Simulation summary

| formula | case | functional | remark | average ICOHP of the F-Ge bonds for added F coordinated to 1 Ge [eV] | average F–Ge ICOBI of added F atoms coordinated to 1 Ge |
|---|---|---|---|---|---|
| F adsorbed on clean Ge(100)-p(2×2) with tilted dimers, 15.6 atoms/nm² | 1.28 nm² supercell | r2SCAN+rVV10 | a rebuilt layer, which a real surface needn't reach; from a provisional projection | -7.30 | 0.68 |